Relaxed structures from a DFT study of an In dangling bond (backed by two As and two O) near the interface of Al2O3 on In-terminated InAs(001)

They can include metastable forms and reference structures, such as a clean host or a free molecule. Learned potentials proposed many of the starting structures, and made any amorphous part.

A reaction's end (Al62As40H4In48NO104, net moment 1 μB), relaxed in r2SCAN:
259
Lattice="12.2171 0 0 0 12.2171 0 -0.1269 -0.2775 28.9809" pbc="T T T"
In 3.293 5.432 0.014
O 10.122 10.045 0.007
In 2.692 0.182 0.326
In 8.955 6.125 0.522
In 6.307 8.739 0.503
In 11.932 9.041 0.454
In 6.169 2.961 0.582
In 9.197 11.87 0.615
As 1.389 4.18 1.422
As 4.445 7.311 1.621
As 1.461 10.568 1.747
As 10.738 1.329 1.893
As 4.412 1.486 1.853
As 10.649 7.402 2.033
As 7.402 10.601 1.976
As 7.563 4.56 2.075
In 0.098 5.803 3.202
In 3.012 8.964 3.17
In 9.177 2.939 3.339
In 2.866 3.014 3.31
In 5.929 6.035 3.44
In 9.074 9.039 3.354
In 0.041 12.052 3.416
In 5.903 12.151 3.424
As 7.579 1.418 4.829
As 10.733 4.427 4.849
As 1.522 7.44 4.758
As 4.45 10.485 4.839
As 1.499 1.416 4.911
As 4.433 4.448 4.894
As 7.538 7.542 4.892
As 10.641 10.546 4.868
In 9.133 5.977 6.3
In 12.185 8.959 6.307
In 6.032 2.92 6.355
In 12.156 2.896 6.424
In 2.996 6.019 6.423
In 6.046 9.062 6.408
In 3.003 12.059 6.387
In 9.098 12.093 6.356
As 7.582 4.469 7.843
As 4.547 1.366 7.903
As 10.596 1.395 7.923
As 1.487 4.433 7.908
As 4.571 7.506 7.943
As 10.645 7.47 7.873
As 1.454 10.526 7.867
As 7.566 10.606 7.917
In 3.004 2.892 9.412
In 9.049 2.947 9.401
In 6.08 5.925 9.447
In 12.158 5.926 9.403
In 9.118 9.042 9.358
In 3.061 9.092 9.394
In 12.147 12.064 9.386
In 6.069 12.116 9.491
As 1.551 7.476 10.812
As 1.447 1.377 10.938
As 7.6 7.518 10.934
As 10.636 10.555 10.916
As 7.576 1.47 11.019
As 4.544 4.368 10.967
As 10.658 4.355 10.974
As 4.52 10.608 11.011
In 9.5 6.293 12.256
In 0.135 9.086 12.281
In 9.144 -0.095 12.446
In 3.007 5.962 12.393
In 2.983 -0.044 12.53
In 6.064 9.034 12.483
In 5.924 2.811 12.609
In 12.153 2.814 12.56
H 7.923 5.323 13.632
As 4.46 7.496 13.914
As 10.946 7.667 13.913
As 7.494 10.721 13.92
As 1.451 4.463 13.963
As 1.442 10.607 13.978
As 10.71 1.217 14.176
As 4.409 1.361 14.263
As 7.154 4.284 14.466
H 7.425 7.486 14.946
In 9.283 9.355 15.185
In 8.86 2.523 15.422
H 8.817 6.744 15.35
In -0.001 5.965 15.518
In 2.948 9.126 15.479
In 3.12 3.274 15.564
N 8.2 7.507 15.601
In 5.55 6.001 15.835
In 12.046 11.678 15.762
In 5.872 11.866 15.756
O 7.219 1.303 16.024
O 4.744 10.054 16.143
O 11.046 9.903 16.325
O 3.864 4.996 16.613
O 10.726 5.136 16.569
O 1.276 6.689 17.074
O 3.661 7.708 17.091
O 6.215 7.451 17.21
O 8.27 9.766 17.241
O 1.189 0.084 17.261
Al 5.068 8.759 17.31
O 2.34 2.611 17.381
O 8.921 2.663 17.464
Al 7.931 7.968 17.514
O 1.733 9.65 17.498
O 9.775 7.715 17.613
Al 9.789 5.935 17.744
Al 2.921 6.109 17.683
Al 7.251 1.35 17.795
O 11.431 1.776 17.807
O 8.129 5.338 17.892
Al 10.75 9.169 17.905
O 5.991 0.082 17.965
Al 0.897 1.676 17.979
Al 1.324 8.102 18.155
O 8.65 0.434 18.446
Al 1.849 11.15 18.419
Al 8.642 10.918 18.516
Al 8.194 3.769 18.619
O 5.672 9.651 18.649
Al 9.961 1.734 18.742
O 6.703 2.777 18.755
O 10.402 10.648 18.822
Al 2.9 3.124 19.001
O 2.537 4.85 19.023
O 12.017 8.483 18.978
Al 5.089 11.262 19.048
O 3.414 11.497 18.96
O 2.454 7.341 19.294
O 7.636 7.691 19.333
O 5.473 5.111 19.415
O 10.054 5.875 19.472
O 1.564 2.112 19.641
Al 6.38 6.49 19.81
O 9.181 3.021 19.896
O 0.765 11.527 19.9
O 8.016 10.225 19.96
O 4.204 2.63 20.107
Al 5.764 3.537 20.061
Al 6.572 9.146 20.203
Al 11.172 11.504 20.169
O 10.605 0.934 20.327
O 5.276 7.802 20.318
O 0.228 6.197 20.391
O 11.532 3.411 20.481
Al 1.916 5.673 20.492
Al 11.122 5.059 20.581
Al 11.629 7.832 20.61
Al 3.572 7.901 20.559
Al 9.018 6.661 20.756
O 5.539 10.792 20.805
O 9.888 8.181 20.951
Al 0.799 2.797 21.081
O 7.439 6.055 21.2
O 2.975 9.409 21.247
Al 1.527 -0.057 21.431
Al 10.084 2.397 21.386
Al 8.919 9.744 21.435
O 3.084 6.513 21.519
O 10.599 10.541 21.547
O 3.284 0.08 21.647
O 6.673 3.582 21.583
O 1.694 4.22 21.625
O 5.912 1.085 21.668
Al 4.211 1.639 21.664
O 10.078 5.58 21.875
O 7.351 8.806 21.935
O 0.29 8.292 22.004
Al 4.079 10.645 21.958
O 0.826 1.395 22.136
Al 6.583 11.736 22.256
O 8.759 1.685 22.368
O 8.265 11.174 22.353
Al 1.663 9.34 22.531
O 0.842 10.935 22.483
Al 7.06 2.176 22.611
Al 7.081 5.162 22.693
O 10.994 2.968 22.92
O 3.829 2.702 22.955
O 5.274 5.177 23.003
Al 4.028 6.417 22.979
O 4.821 7.936 23.137
Al 11.418 10.772 23.118
O 5.359 10.936 23.204
Al 1.478 4.593 23.396
O 0.108 5.633 23.425
Al 6.532 8.166 23.384
Al 8.971 0.206 23.456
O 10.846 0.222 23.524
O 8.461 4.362 23.509
Al 10.402 5.023 23.592
O 3.015 10.399 23.613
Al 12.065 1.699 23.67
O 7.145 0.583 23.798
Al 0.009 7.455 23.811
Al 4.794 3.74 23.924
O 1.795 8.233 23.862
O 7.228 6.631 23.962
O 2.834 5.585 24.056
O 6.35 2.863 24.192
O 11.493 9.381 24.198
O 1.062 3.149 24.301
O 10.456 6.77 24.308
Al 4.256 11.329 24.469
O 6.573 9.085 24.972
O 8.937 11.342 24.951
O 4.485 0.708 25.07
Al 8.334 3.635 25.11
Al 2.681 9.18 25.084
O 0.643 0.899 25.245
Al 6.491 1.29 25.341
O 10.065 4.163 25.329
Al 7.491 10.476 25.537
O 4.506 4.521 25.554
Al 3.415 5.955 25.733
O 0.366 7.526 25.699
Al 7.331 6.415 25.757
O 3.582 7.756 25.782
O 4.214 10.166 25.798
O 8.18 2.017 25.894
Al 1.315 2.462 25.897
Al 11.997 9.277 25.918
Al 10.457 6.918 26.041
O 1.448 10.15 26.023
O 7.266 4.637 26.152
Al 5.216 8.441 26.183
O 6.454 11.745 26.227
O 11.398 10.922 26.427
Al 0.693 11.782 26.423
O 5.848 6.863 26.541
O 8.75 7.134 26.49
Al 9.716 11.184 26.547
Al 4.106 1.408 26.648
O 5.656 2.257 26.727
O 2.768 2.399 26.765
Al 5.68 4.059 26.774
Al 10.893 4.044 26.864
O 8.434 9.98 26.933
O 0.167 3.127 27.023
O 10.746 8.447 26.972
O 2.296 5.645 27.059
O 11.406 5.721 27.07
Al 5.123 10.986 27.129
Al 0.766 6.598 27.172
Al 8.734 1.795 27.597
O 9.544 0.237 27.69
O 5.527 9.402 27.726
O 4.059 -0.017 27.755
Al 9.1 8.588 27.774
O 10.045 2.922 27.942
O 0.968 0.365 27.996
H 9.103 5.063 28.02
O 5.037 4.266 28.404
O 0.98 7.59 28.541
O 7.563 1.541 28.843
In 11.933 2.042 28.807
O 8.023 7.739 28.938

A reaction's end (Al62As40H4In48NO104, net moment 1 μB), relaxed in r2SCAN:
259
Lattice="12.2171 0 0 0 12.2171 0 -0.1269 -0.2775 28.9809" pbc="T T T"
In 3.289 5.438 0.024
In 2.688 0.178 0.327
In 8.961 6.129 0.533
In 6.314 8.74 0.502
In 11.947 9.045 0.491
In 6.168 2.971 0.603
In 9.218 11.849 0.619
As 1.389 4.181 1.431
As 4.45 7.314 1.626
As 1.471 10.572 1.77
As 10.741 1.325 1.894
As 4.413 1.478 1.855
As 10.652 7.4 2.049
As 7.411 10.597 1.979
As 7.571 4.563 2.09
In 0.094 5.795 3.226
In 3.018 8.959 3.194
In 2.87 3.008 3.316
In 9.177 2.928 3.356
In 9.069 9.031 3.373
In 0.038 12.053 3.433
In 5.91 12.148 3.432
In 5.929 6.035 3.452
As 7.581 1.407 4.85
As 1.523 7.431 4.775
As 1.503 1.414 4.919
As 4.435 4.443 4.9
As 10.731 4.416 4.868
As 7.536 7.535 4.908
As 4.461 10.481 4.852
As 10.64 10.536 4.874
In 9.127 5.966 6.322
In 12.171 8.943 6.323
In 6.038 2.926 6.372
In 12.167 2.889 6.444
In 2.995 6.002 6.442
In 6.046 9.054 6.433
In 3.005 12.054 6.396
In 9.094 12.065 6.378
As 4.545 1.369 7.906
As 10.606 1.37 7.919
As 1.484 4.43 7.934
As 7.576 4.473 7.87
As 10.634 7.461 7.897
As 1.449 10.514 7.863
As 7.583 10.566 7.95
As 4.569 7.493 7.958
In 3.014 2.896 9.435
In 9.072 2.934 9.392
In 12.145 5.924 9.434
In 9.098 8.982 9.437
In 3.035 9.068 9.396
In 12.145 12.037 9.398
In 6.084 5.944 9.497
In 6.079 12.112 9.475
As 1.538 7.467 10.841
As 1.451 1.359 10.933
As 10.64 10.529 10.935
As 7.573 1.477 10.987
As 10.669 4.329 10.969
As 4.55 4.367 10.997
As 7.623 7.454 11.037
As 4.491 10.623 10.973
In 0.079 9.015 12.335
In 9.155 -0.064 12.404
In 2.991 5.947 12.421
In 5.972 9.026 12.443
In 2.988 -0.044 12.53
In 12.138 2.777 12.546
In 9.238 5.868 12.516
In 6.037 2.893 12.639
H 7.926 7.666 13.799
As 10.863 7.543 13.895
As 7.474 10.762 13.857
As 1.434 4.421 13.966
As 4.438 7.455 13.984
As 1.466 10.568 13.966
As 10.686 1.218 14.184
As 4.456 1.383 14.214
As 7.512 4.485 14.175
N 7.945 7.736 14.812
In 9.367 9.461 15.088
H 8.22 6.828 15.174
H 7.016 7.952 15.151
In 8.781 2.55 15.36
In 3.141 3.246 15.539
In 0.02 5.968 15.511
In 2.947 9.097 15.523
In 12.098 11.714 15.704
In 5.872 11.88 15.717
In 5.687 5.844 15.801
O 7.208 1.302 16.032
O 4.744 10.063 16.162
O 11.079 9.938 16.294
O 3.938 4.921 16.608
O 10.856 5.215 16.741
O 6.516 7.631 16.905
O 1.404 6.709 16.991
O 3.876 7.6 17.22
Al 5.187 8.736 17.24
O 8.333 9.903 17.233
O 1.222 0.056 17.256
O 2.366 2.594 17.372
O 8.948 2.668 17.418
O 9.609 7.782 17.488
O 1.754 9.589 17.497
Al 3.01 6.074 17.645
Al 9.719 5.998 17.718
Al 7.244 1.356 17.793
O 11.467 1.759 17.805
O 8.103 5.321 17.789
Al 7.898 8.257 17.795
Al 10.703 9.21 17.841
O 6.012 0.063 17.963
Al 0.933 1.654 17.971
Al 1.28 8.051 18.138
Al 1.867 11.107 18.404
O 8.644 0.5 18.509
Al 8.204 3.777 18.552
O 5.796 9.6 18.616
Al 8.673 11.005 18.559
Al 9.988 1.777 18.718
O 6.71 2.798 18.736
O 10.423 10.675 18.816
O 11.925 8.417 18.889
O 3.443 11.397 18.942
Al 2.919 3.136 18.982
O 2.568 4.868 19.007
Al 5.122 11.204 19.001
O 2.373 7.359 19.332
O 5.493 5.139 19.446
O 7.571 7.684 19.434
O 9.974 5.958 19.461
O 1.591 2.114 19.634
O 9.203 3.081 19.862
O 8.047 10.184 19.946
O 0.783 11.527 19.887
Al 6.326 6.507 19.977
O 4.223 2.644 20.093
Al 5.785 3.547 20.056
Al 11.191 11.531 20.165
O 10.612 0.958 20.32
O 0.187 6.178 20.342
Al 6.544 9.178 20.286
O 5.233 7.847 20.374
O 11.538 3.413 20.462
Al 11.069 5.049 20.493
Al 1.898 5.701 20.462
Al 11.607 7.818 20.574
Al 3.516 7.924 20.553
Al 9.014 6.65 20.842
O 5.544 10.775 20.78
O 9.876 8.18 20.988
Al 0.811 2.814 21.058
O 2.96 9.438 21.241
O 7.426 6.089 21.304
Al 1.529 -0.037 21.421
Al 10.083 2.417 21.371
O 3.07 6.523 21.518
Al 8.932 9.754 21.452
O 10.604 10.559 21.537
O 3.287 0.097 21.618
Al 4.213 1.657 21.649
O 6.679 3.597 21.584
O 1.696 4.238 21.601
O 5.913 1.098 21.666
O 10.077 5.532 21.853
O 0.298 8.298 21.946
Al 4.071 10.664 21.943
O 7.346 8.833 21.978
O 0.817 1.415 22.121
O 8.759 1.698 22.35
O 8.269 11.201 22.326
Al 6.589 11.765 22.271
Al 1.645 9.356 22.511
O 0.839 10.959 22.474
Al 7.063 2.196 22.614
Al 7.062 5.15 22.759
O 3.804 2.711 22.94
O 10.983 2.998 22.919
O 5.252 5.178 23.006
Al 4.01 6.427 22.982
Al 11.418 10.791 23.112
O 4.817 7.934 23.167
O 5.354 10.949 23.185
Al 1.482 4.597 23.373
O 0.114 5.638 23.402
Al 6.526 8.161 23.419
Al 8.974 0.221 23.451
O 10.842 0.241 23.516
O 8.454 4.344 23.53
Al 10.433 4.986 23.575
O 3.012 10.412 23.601
Al 12.064 1.721 23.662
O 7.152 0.596 23.794
Al 0.009 7.452 23.795
O 1.791 8.239 23.832
Al 4.765 3.74 23.926
O 7.209 6.621 24.003
O 2.826 5.584 24.059
O 6.319 2.863 24.182
O 11.499 9.381 24.166
O 1.053 3.16 24.289
O 10.455 6.755 24.283
Al 4.256 11.329 24.463
O 8.931 11.339 24.94
O 6.567 9.09 24.988
O 4.481 0.709 25.059
Al 8.355 3.645 25.14
Al 2.675 9.182 25.065
O 0.638 0.913 25.235
Al 6.484 1.301 25.338
O 10.083 4.162 25.336
Al 7.488 10.479 25.546
O 4.501 4.529 25.559
Al 3.405 5.957 25.738
O 0.373 7.531 25.675
Al 7.316 6.411 25.793
O 3.57 7.758 25.776
O 4.211 10.166 25.791
O 8.178 2.02 25.894
Al 1.309 2.475 25.889
Al 11.995 9.282 25.895
Al 10.449 6.915 26.017
O 1.444 10.157 25.999
O 7.26 4.632 26.171
Al 5.201 8.446 26.195
O 6.447 11.75 26.221
O 11.396 10.933 26.395
Al 0.693 11.789 26.409
O 8.749 7.124 26.492
Al 9.715 11.183 26.541
Al 4.098 1.407 26.639
O 5.835 6.872 26.57
O 5.648 2.254 26.719
O 2.769 2.41 26.742
Al 5.668 4.051 26.781
Al 10.901 4.053 26.877
O 10.733 8.456 26.921
O 8.433 9.982 26.936
O 0.176 3.139 27.028
O 2.289 5.654 27.066
O 11.406 5.735 27.061
Al 5.115 10.991 27.125
Al 0.762 6.615 27.162
Al 8.732 1.794 27.602
O 4.045 -0.014 27.745
O 9.535 0.231 27.689
O 5.515 9.411 27.731
Al 9.111 8.586 27.765
O 10.052 2.916 27.938
O 0.969 0.364 27.986
H 9.125 5.062 28.034
O 5.026 4.26 28.409
O 0.973 7.624 28.516
O 7.552 1.56 28.837
In 11.942 2.045 28.813
O 8.032 7.741 28.933
O 10.02 9.758 28.968

A reaction's end (Al62As40H4In48NO104, net moment 1 μB), relaxed in r2SCAN:
259
Lattice="12.2171 0 0 0 12.2171 0 -0.1269 -0.2775 28.9809" pbc="T T T"
In 3.286 5.441 0.015
In 2.685 0.186 0.324
In 8.953 6.127 0.526
In 6.309 8.736 0.499
In 11.935 9.046 0.475
In 6.165 2.978 0.591
In 9.212 11.862 0.619
As 1.391 4.178 1.426
As 4.45 7.307 1.631
As 1.467 10.569 1.759
As 10.745 1.331 1.892
As 4.415 1.481 1.853
As 10.648 7.398 2.042
As 7.409 10.595 1.975
As 7.567 4.561 2.092
In 0.091 5.792 3.214
In 3.01 8.953 3.185
In 2.869 3.005 3.316
In 9.176 2.927 3.353
In 9.067 9.029 3.368
In 0.04 12.05 3.427
In 5.909 12.142 3.425
In 5.925 6.024 3.462
As 7.583 1.397 4.843
As 1.52 7.42 4.772
As 4.461 10.471 4.844
As 1.506 1.407 4.922
As 4.428 4.433 4.916
As 10.737 4.41 4.866
As 7.542 7.526 4.91
As 10.642 10.532 4.874
In 9.137 5.958 6.324
In 12.165 8.926 6.318
In 6.035 2.897 6.371
In 12.168 2.883 6.447
In 6.037 9.037 6.425
In 3.018 12.047 6.393
In 9.102 12.07 6.376
In 2.976 5.989 6.452
As 1.449 10.508 7.848
As 4.559 1.339 7.928
As 10.607 1.373 7.934
As 7.596 4.432 7.855
As 10.648 7.438 7.913
As 7.582 10.558 7.932
As 1.473 4.415 7.96
As 4.564 7.477 7.96
In 3.021 2.873 9.441
In 9.092 2.939 9.432
In 9.093 8.979 9.409
In 3.022 9.067 9.383
In 12.164 12.038 9.39
In 6.082 5.88 9.454
In 12.129 5.891 9.485
In 6.117 12.091 9.496
As 1.571 7.434 10.85
As 10.664 10.503 10.908
As 1.45 1.357 10.951
As 7.602 1.457 11.026
As 4.563 4.332 11.003
As 7.611 7.421 10.984
As 4.491 10.615 10.991
As 10.609 4.368 11.061
In 5.621 8.611 12.231
In 0.081 8.977 12.311
In 9.297 -0.025 12.386
In 3.029 5.926 12.455
In 2.967 -0.059 12.56
In 12.15 2.802 12.564
In 9.116 5.916 12.616
In 6.043 2.871 12.675
H 7.23 9.762 13.124
As 10.836 7.533 13.866
As 1.458 4.43 13.989
As 1.481 10.496 13.961
As 7.675 10.923 14.027
As 4.593 7.198 14.126
As 10.785 1.193 14.226
As 4.441 1.376 14.245
As 7.486 4.444 14.262
H 7.203 7.668 15.06
In 9.353 9.319 15.168
H 8.573 6.826 15.292
In 8.852 2.516 15.364
In 3.057 8.99 15.364
In -0.005 5.971 15.505
In 3.197 3.313 15.571
N 8.051 7.629 15.622
In 12.142 11.609 15.743
In 5.787 11.877 15.799
O 7.263 1.224 15.998
O 4.803 9.988 16.113
O 11.068 9.886 16.324
In 6.103 5.541 16.4
O 10.743 5.131 16.585
O 4.019 4.97 16.668
O 1.322 6.669 17.037
O 3.614 7.751 17.197
O 1.215 0.11 17.253
Al 5.063 8.73 17.345
O 8.284 9.819 17.257
O 2.36 2.644 17.37
O 8.932 2.651 17.43
O 6.209 7.412 17.38
O 1.696 9.681 17.48
Al 2.97 6.087 17.631
O 9.741 7.722 17.602
Al 7.913 8.073 17.555
O 8.034 5.28 17.687
Al 9.727 5.946 17.661
Al 7.282 1.349 17.764
O 11.45 1.803 17.819
Al 10.765 9.165 17.9
O 5.977 0.12 17.968
Al 0.916 1.703 17.96
Al 1.367 8.109 18.107
Al 1.855 11.156 18.407
O 8.658 0.445 18.464
Al 8.67 10.938 18.538
Al 8.23 3.764 18.591
O 5.715 9.677 18.637
Al 9.978 1.73 18.733
O 6.716 2.797 18.701
O 10.423 10.645 18.826
O 12.025 8.455 18.934
O 3.425 11.484 18.948
Al 2.905 3.163 18.991
O 2.562 4.892 19.011
Al 5.1 11.276 19.048
O 5.566 5.125 19.298
O 9.85 5.737 19.4
O 2.371 7.37 19.364
O 7.682 7.686 19.377
O 1.574 2.146 19.629
Al 6.349 6.548 19.812
O 9.167 2.998 19.881
O 0.777 11.545 19.895
Al 5.789 3.554 20.019
O 8.026 10.235 19.97
O 4.222 2.67 20.088
Al 6.561 9.193 20.233
Al 11.191 11.506 20.17
O 10.608 0.929 20.327
O 0.138 6.179 20.323
O 5.247 7.846 20.305
O 11.504 3.412 20.467
Al 11.028 5.046 20.51
Al 1.87 5.734 20.452
Al 11.646 7.846 20.583
Al 3.538 7.925 20.574
Al 8.957 6.694 20.71
O 5.544 10.804 20.805
O 9.903 8.177 20.903
Al 0.788 2.828 21.059
O 7.384 6.088 21.21
O 2.974 9.443 21.254
Al 1.528 -0.029 21.424
Al 10.082 2.389 21.378
Al 8.931 9.75 21.437
O 3.074 6.515 21.516
O 10.606 10.539 21.547
O 3.287 0.108 21.631
Al 4.214 1.67 21.647
O 6.67 3.6 21.553
O 1.668 4.261 21.593
O 5.911 1.101 21.661
O 10.036 5.6 21.831
O 7.355 8.816 21.941
O 0.314 8.292 21.976
Al 4.075 10.675 21.959
O 0.82 1.425 22.119
Al 6.59 11.76 22.268
O 8.752 1.692 22.36
O 8.269 11.182 22.355
Al 1.659 9.366 22.528
O 0.84 10.962 22.477
Al 7.058 2.201 22.597
Al 7.065 5.179 22.695
O 3.813 2.723 22.939
O 10.981 2.985 22.909
O 5.26 5.184 22.995
Al 4.014 6.426 22.976
O 4.817 7.942 23.122
Al 11.418 10.794 23.118
O 5.358 10.952 23.201
Al 1.463 4.614 23.368
O 0.092 5.654 23.399
Al 6.526 8.173 23.388
Al 8.969 0.219 23.459
O 10.841 0.241 23.518
O 8.447 4.369 23.495
Al 10.39 5.047 23.554
O 3.011 10.426 23.614
Al 12.063 1.724 23.657
O 7.144 0.596 23.794
Al 0.006 7.47 23.796
Al 4.779 3.751 23.919
O 1.795 8.253 23.854
O 7.214 6.638 23.969
O 2.817 5.595 24.051
O 6.336 2.874 24.173
O 11.503 9.391 24.179
O 1.052 3.171 24.284
O 10.444 6.79 24.283
Al 4.259 11.341 24.472
O 6.565 9.095 24.972
O 8.932 11.351 24.952
O 4.483 0.724 25.062
Al 8.334 3.651 25.103
Al 2.68 9.195 25.08
O 0.642 0.917 25.233
Al 6.484 1.307 25.332
O 10.06 4.185 25.314
O 4.499 4.54 25.55
Al 7.486 10.485 25.538
Al 3.396 5.963 25.728
O 0.363 7.534 25.683
Al 7.323 6.423 25.763
O 3.582 7.763 25.772
O 4.211 10.176 25.799
O 8.176 2.03 25.882
Al 1.312 2.483 25.88
Al 11.995 9.289 25.906
Al 10.449 6.927 26.019
O 1.444 10.163 26.017
O 7.258 4.645 26.145
Al 5.212 8.451 26.19
O 6.445 11.755 26.221
O 11.394 10.938 26.406
Al 0.69 11.798 26.411
O 8.747 7.136 26.485
Al 9.712 11.187 26.549
Al 4.101 1.421 26.641
O 5.851 6.88 26.559
O 5.65 2.271 26.714
O 2.765 2.417 26.747
Al 5.671 4.071 26.771
Al 10.89 4.056 26.847
O 10.735 8.461 26.94
O 8.426 9.985 26.934
O 0.168 3.145 27.011
O 2.285 5.657 27.059
O 11.395 5.735 27.058
Al 5.118 10.998 27.131
Al 0.754 6.611 27.163
Al 8.728 1.804 27.589
O 4.051 -0.002 27.748
O 9.531 0.241 27.691
O 5.518 9.414 27.731
Al 9.102 8.59 27.764
O 10.047 2.926 27.924
O 0.965 0.375 27.989
H 9.088 5.059 28.025
O 5.029 4.273 28.402
O 0.968 7.609 28.527
O 7.553 1.569 28.831
In 11.933 2.057 28.798
O 8.029 7.744 28.936
O 10.008 9.768 28.972
